* CdInCl₃ (space group Pnma): r2SCAN+rVV10 formation energy -1.3 eV per atom
* In₃GaO₆ (space group R-3): the study of doping limits (r2SCAN, against HSE06's band edges) p-type doping limit above the valence-band top 1.09 eV, n-type doping limit below the conduction-band bottom -1.77 eV
* Zr₃Al₂Si (space group C2/c): r2SCAN shear modulus 72 GPa, Young's modulus 180 GPa
* PbO₂ (space group P6₃mc): r2SCAN+rVV10 shear modulus 32 GPa, Young's modulus 84 GPa
* NaRu4Ga2Al3 (space group P4/mmm): r2SCAN+rVV10 theoretical band gap 0.0 eV
* PbBi₆O₈(SO₄)₃ (space group P-1): HSE06 theoretical band gap 1.9 eV
* CaYGaGeTe₂ (space group R-3m): r2SCAN+rVV10 density 5.14 g/cm³, energy above competing phases 110 meV/atom, cohesive energy 4.24 eV/atom, states at Fermi level 0.14 per eV per atom
* LaYMgTeSe₃ (space group Pnma): r2SCAN bulk modulus 47 GPa